CuAu3La2 (Pmm2, orthorhombic), Ni_Au center (next to 3 Au), 1 out of 12
functional: r²SCAN
lattice parameter a: 3.830 Å
unit cell dimension b: 4.539 Å
c-axis length: 8.022 Å
average distance from the dopant site to its 3 nearest neighbors: 2.600 Å
atomic volume change ΔΩ/Ω0: -1.210 %

CdI2-type silicon(IV) sulfide, Rh_Si center, 1 out of 9
functional: r2SCAN+D3(BJ)
lattice parameter a: 3.309 Å
c-axis length: 5.613 Å
average distance from the dopant site to its 6 nearest neighbors: 2.339 Å
atomic volume change ΔΩ/Ω0: -2.014 %

C15 V2Ta, Hf_V center, 1 out of 16
functional: r²SCAN
lattice parameter a: 7.158 Å
average distance from the dopant site to its 6 nearest neighbors: 2.636 Å
atomic volume change ΔΩ/Ω0: 2.091 %

Al4In4P3As5 (Cm, monoclinic), Mg_In center (site 2 of 4), 1 out of 8
functional: r²SCAN
lattice parameter a: 13.61 Å
unit cell dimension b: 4.039 Å
c-axis length: 14.39 Å
average distance from the dopant site to its 4 nearest neighbors: 2.577 Å
atomic volume change ΔΩ/Ω0: -0.505 %

Al5Ga3PAs7 (Pm, monoclinic), Cd_Al center (site 2 of 5), with 20% cadmium
functional: r²SCAN
lattice parameter a: 9.878 Å
unit cell dimension b: 4.009 Å
c-axis length: 9.879 Å
average distance from the dopant site to its 4 nearest neighbors: 2.578 Å
atomic volume change ΔΩ/Ω0: 2.582 %

TaN (P-62m), Ag substituting for Ta (3-fold site), 1 in 18
functional: r²SCAN
lattice parameter a: 5.223 Å
c-axis length: 2.901 Å
average distance from the dopant site to its 3 nearest neighbors: 2.180 Å
atomic volume change ΔΩ/Ω0: 0.582 %

Mg2ScPd2 (P-3m1)
functional: r²SCAN
lattice parameter a: 4.512 Å
c-axis length: 5.521 Å
mass density: 5.227 g cm⁻³
average distance from each atom to its closest neighbor: 2.731 Å
closest atom–atom distance: 2.726 Å

TiSn3S8 (P-3m1)
functional: r2SCAN+D3(BJ)
lattice parameter a: 3.603 Å
c-axis length: 23.52 Å